Computed values

When the etch step (*Ge)GeH3 + H(g) → *Ge• + GeH4(g) (H• breaking the last Ge-Ge back bond) on Ge(111) with one H bonded to every outermost Ge atom (1.25 nm² surface cell) is calculated with r²SCAN+rVV10, the zero-point vibrational energy correction to the overall reaction energy, separated reactants to separated products is 0.17 eV.